HfV₃O₈ [Immm] by DFT (r2SCAN) -> heat of formation -2.85 eV/atom
InGaNBi [P3m1] by DFT (PBEsol) -> lowest Γ-point phonon frequency excluding acoustic modes (imaginary reported as negative) 27.00 1/cm